Within DFT (PBEsol), a nanosheet of As2Se3 (remark: doubtful: it includes the strain energy of another functional's geometry) is found to have a formation energy of -0.03 eV/atom.